orthorhombic Mn<sub>2</sub>CaC<sub>2</sub> in Fddd, (010)-layered antiferromagnetic order | r2SCAN meta-GGA (remark: doubtful: it includes the strain energy of another functional's geometry) | total energy relative to the ferromagnetically initialized calculation 90.77 meV per Mn atom
melilite-type MnSr<sub>2</sub>Ge<sub>2</sub>OS<sub>6</sub>, spin-unpolarized | LDA+U (remark: doubtful: it includes the strain energy of another functional's geometry) | total energy relative to the ferromagnetically initialized calculation 3536 meV per Mn atom
CaMn2P2 in I4/mmm, spins alternating (001) planes | SOGGA11 (remark: doubtful: it includes the strain energy of another functional's geometry) | total energy relative to the ferromagnetically initialized calculation 4.41 meV per Mn atom
tetragonal Ga<sub>5</sub>Mn<sub>2</sub>Sc in I4/mmm, (101)-layered antiferromagnetic order | r2SCAN meta-GGA (remark: doubtful: it includes the strain energy of another functional's geometry) | total energy relative to the ferromagnetically initialized calculation 206.5 meV per Mn atom
trigonal MnNa<sub>2</sub>F<sub>6</sub> in P-31m, (11-20)-layered antiferromagnetic order | DFT-LDA (remark: doubtful: it includes the strain energy of another functional's geometry) | total energy relative to the ferromagnetically initialized calculation 0.24 meV per Mn atom
tetragonal Zn<sub>6</sub>AuMn in P4/mmm, (100)-layered antiferromagnetic order | r2SCAN meta-GGA (remark: doubtful: it includes the strain energy of another functional's geometry) | total energy relative to the ferromagnetically initialized calculation 111.1 meV per Mn atom
orthorhombic Pd<sub>4</sub>Mn<sub>2</sub>SiGe in Amm2, (010)-layered antiferromagnetic order | r2SCAN meta-GGA (remark: doubtful: it includes the strain energy of another functional's geometry) | total energy relative to the ferromagnetically initialized calculation 14.93 meV per Mn atom
rhombohedral SnMn<sub>2</sub>ZnO<sub>6</sub> in R3, (0001)-layered antiferromagnetic order | HSE06 hybrid DFT (remark: doubtful: it includes the strain energy of another functional's geometry) | total energy relative to the ferromagnetically initialized calculation -6.54 meV per Mn atom
orthorhombic Au<sub>5</sub>Mn in Pmmn, spin-unpolarized | DFT-LDA (remark: doubtful: it includes the strain energy of another functional's geometry) | total energy relative to the ferromagnetically initialized calculation 1550 meV per Mn atom
tetragonal Ga<sub>5</sub>Mn<sub>2</sub>Hf in I4/mmm, spin-unpolarized | LAK (remark: doubtful: it includes the strain energy of another functional's geometry) | total energy relative to the ferromagnetically initialized calculation 1639 meV per Mn atom
rhombohedral Mn<sub>2</sub>GaLiO<sub>6</sub> in R3, (0001)-layered antiferromagnetic order | WC (remark: doubtful: it includes the strain energy of another functional's geometry) | total energy relative to the ferromagnetically initialized calculation -8.08 meV per Mn atom
tetragonal Pd<sub>5</sub>MnCd<sub>4</sub> in P4/mmm, (100)-layered antiferromagnetic order | DFT (PBEsol) (remark: doubtful) | total energy relative to the ferromagnetically initialized calculation -21.95 meV per Mn atom
tetragonal Ga<sub>3</sub>Mn<sub>2</sub> in P4/m, spin-unpolarized | AM05 (remark: doubtful: it includes the strain energy of another functional's geometry) | total energy relative to the ferromagnetically initialized calculation 301.8 meV per Mn atom
hexagonal MnSr<sub>3</sub>N<sub>3</sub> in P6<sub>3</sub>/m, spin-unpolarized | vdW-DF-cx (remark: doubtful: it includes the strain energy of another functional's geometry) | total energy relative to the ferromagnetically initialized calculation 111.9 meV per Mn atom
Mn2B3 in Cmcm, no spin | HSE06 hybrid DFT (remark: doubtful: it includes the strain energy of another functional's geometry) | total energy relative to the ferromagnetically initialized calculation 1204 meV per Mn atom
rhombohedral Al<sub>4</sub>Pd<sub>2</sub>Mn in R-3m, spin-unpolarized | r2SCAN meta-GGA (remark: doubtful: it includes the strain energy of another functional's geometry) | total energy relative to the ferromagnetically initialized calculation 630.2 meV per Mn atom
monoclinic MnGaLi<sub>2</sub>Se<sub>4</sub> in P2/m, (100)-layered antiferromagnetic order | DFT-LDA (remark: doubtful: it includes the strain energy of another functional's geometry) | total energy relative to the ferromagnetically initialized calculation 94.19 meV per Mn atom
tetragonal AlPd<sub>3</sub>Mn<sub>2</sub> in P4mm, (001)-layered antiferromagnetic order | r2SCAN meta-GGA (remark: doubtful: it includes the strain energy of another functional's geometry) | total energy relative to the ferromagnetically initialized calculation -14.35 meV per Mn atom
orthorhombic Mn<sub>2</sub>N in Pbcn, (100)-layered antiferromagnetic order | optB88-vdW (remark: doubtful: it includes the strain energy of another functional's geometry) | total energy relative to the ferromagnetically initialized calculation 73.20 meV per Mn atom
Mn2Pt10AsP in I4/mmm, no spin | TPSS (remark: doubtful: it includes the strain energy of another functional's geometry) | total energy relative to the ferromagnetically initialized calculation 2131 meV per Mn atom
tetragonal MnPd<sub>8</sub> in I4/mmm, spin-unpolarized | HSE06 hybrid DFT (remark: doubtful: it includes the strain energy of another functional's geometry) | total energy relative to the ferromagnetically initialized calculation 4497 meV per Mn atom
trigonal Mn<sub>2</sub>PbF<sub>6</sub> in P-31m, spin-unpolarized | DFT-LDA (remark: doubtful: it includes the strain energy of another functional's geometry) | total energy relative to the ferromagnetically initialized calculation 1728 meV per Mn atom
tetragonal Zn<sub>2</sub>MnBa<sub>2</sub>As<sub>2</sub>O<sub>2</sub> in I4/mmm, (110)-layered antiferromagnetic order | WC (remark: doubtful: it includes the strain energy of another functional's geometry) | total energy relative to the ferromagnetically initialized calculation 33.18 meV per Mn atom
rhombohedral MnHgNa<sub>2</sub>Cl<sub>6</sub> in R3, spin-unpolarized | PBEsol+U (remark: doubtful: it includes the strain energy of another functional's geometry) | total energy relative to the ferromagnetically initialized calculation 5109 meV per Mn atom
trigonal Nb<sub>2</sub>MnS<sub>4</sub>Se<sub>2</sub> in P3m1, spin-unpolarized | r2SCAN+rVV10 (remark: doubtful: it includes the strain energy of another functional's geometry) | total energy relative to the ferromagnetically initialized calculation 1011 meV per Mn atom
rhombohedral MnSrO<sub>3</sub> in R-3c, (0001)-layered antiferromagnetic order | r2SCAN meta-GGA (remark: doubtful: it includes the strain energy of another functional's geometry) | total energy relative to the ferromagnetically initialized calculation -52.70 meV per Mn atom
orthorhombic MnNbTa in Imma, spin-unpolarized | r2SCAN meta-GGA (remark: doubtful: it includes the strain energy of another functional's geometry) | total energy relative to the ferromagnetically initialized calculation 128.9 meV per Mn atom
MnPdPtO6 in P-31c, no spin | HSE06 hybrid DFT (remark: doubtful: it includes the strain energy of another functional's geometry) | total energy relative to the ferromagnetically initialized calculation 3220 meV per Mn atom
hexagonal MnHf<sub>3</sub>Sc<sub>3</sub>TeSe in P-6, spin-unpolarized | WC (remark: doubtful: it includes the strain energy of another functional's geometry) | total energy relative to the ferromagnetically initialized calculation 17.87 meV per Mn atom